Calculated properties

| formula | space group | theory | result |
|---|---|---|---|
| trigonal MnOs2O6 | P-31m | r2SCAN+U | gain of the lowest order found, collinear or not, over the try's own 11.0 meV per magnetic atom; gain of a non-collinear order with the crystal held 9.0 meV per magnetic atom; angle between the nearest spins that lie on no one line 96 °; gain of a non-collinear order over the lowest collinear one 11.0 meV per magnetic atom; gain of a non-coplanar order over the lowest flat or collinear one 0.0 meV per magnetic atom; lead of the lowest order, collinear or not, over parallel spins 214 meV per magnetic atom |
| tetragonal MgTi2O4 | I41/a | r2SCAN+U | gain of the lowest order found, collinear or not, over the try's own 0.0 meV per magnetic atom; gain of a non-collinear order with the crystal held 0.0 meV per magnetic atom; gain of a non-collinear order over the lowest collinear one 0.0 meV per magnetic atom; gain of a non-coplanar order over the lowest flat or collinear one 0.0 meV per magnetic atom; lead of the lowest order, collinear or not, over parallel spins 10 meV per magnetic atom; magnetisation with spins free to turn 0.00 T |
| triclinic Na4CrOsW2O12 | P-1 | r2SCAN+U | gain of the lowest order found, collinear or not, over the try's own 6.6 meV per magnetic atom; gain of a non-collinear order with the crystal held 5.7 meV per magnetic atom; angle between the nearest spins that lie on no one line 33 °; gain of a non-collinear order over the lowest collinear one 6.6 meV per magnetic atom; gain of a non-coplanar order over the lowest flat or collinear one 0.0 meV per magnetic atom; lead of the lowest order, collinear or not, over parallel spins 101 meV per magnetic atom |
| trigonal TiV2O4 | P-3m1 | r2SCAN+U | gain of the lowest order found, collinear or not, over the try's own 2.9 meV per magnetic atom; gain of a non-collinear order with the crystal held 14.5 meV per magnetic atom; gain of a non-collinear order over the lowest collinear one 2.9 meV per magnetic atom; gain of a non-coplanar order over the lowest flat or collinear one 0.0 meV per magnetic atom; lead of the lowest order, collinear or not, over parallel spins 101 meV per magnetic atom |
| rhombohedral Fe2WO6 | R3m | r2SCAN+U | gain of the lowest order found, collinear or not, over the try's own 13.6 meV per magnetic atom; gain of a non-collinear order with the crystal held 18.4 meV per magnetic atom; angle between the nearest spins that lie on no one line 120 °; gain of a non-collinear order over the lowest collinear one 13.6 meV per magnetic atom; gain of a non-coplanar order over the lowest flat or collinear one 0.0 meV per magnetic atom; lead of the lowest order, collinear or not, over parallel spins 207 meV per magnetic atom |
| orthorhombic Ba2CuO3 | Immm | r2SCAN+U | gain of the lowest order found, collinear or not, over the try's own 0.0 meV per magnetic atom; gain of a non-collinear order with the crystal held 0.0 meV per magnetic atom; gain of a non-collinear order over the lowest collinear one 0.0 meV per magnetic atom; gain of a non-coplanar order over the lowest flat or collinear one 0.0 meV per magnetic atom; magnetisation with spins free to turn 0.00 T; net moment per magnetic atom with spins free to turn 0.00 μB |
| orthorhombic Fe2O3 | Cmc21 | r2SCAN+U | gain of the lowest order found, collinear or not, over the try's own 11.9 meV per magnetic atom; gain of a non-collinear order with the crystal held 9.6 meV per magnetic atom; angle between the nearest spins that lie on no one line 108 °; gain of a non-collinear order over the lowest collinear one 11.9 meV per magnetic atom; gain of a non-coplanar order over the lowest flat or collinear one 0.0 meV per magnetic atom; lead of the lowest order, collinear or not, over parallel spins 346 meV per magnetic atom |
| K2Ba6Cr2ZrTiRu4O24 | C2/m | DFT-r2SCAN | gain of the lowest order found, collinear or not, over the try's own 6.2 meV per magnetic atom; gain of a non-collinear order with the crystal held 8.6 meV per magnetic atom; angle between the nearest spins that lie on no one line 160 °; gain of a non-collinear order over the lowest collinear one 6.2 meV per magnetic atom; gain of a non-coplanar order over the lowest flat or collinear one 0.0 meV per magnetic atom; lead of the lowest order, collinear or not, over parallel spins 223 meV per magnetic atom |